DFT results

- cubic K₂LaO₆At (110) (Fm3̄m), 6.1 Å thick film: TASK EA 3.7 eV
- FeTeO3F (P21/c), (001) surface, 18.5 Å film: r2SCAN+rVV10 (remark: not the ground state) EA 4.9 eV
- ordered MoS₁.₂₅Se₀.₅Te₀.₂₅, Te_{Se}⁰ defect (site 2 of 2) in a sheet, calculated in a cell of 36 atoms: HISS (remark: doubtful) EA 3.7 eV
- monoclinic InAl₅As₆ (100) (C2), 18.3 Å thick film: DFT (LDA) EA 4.3 eV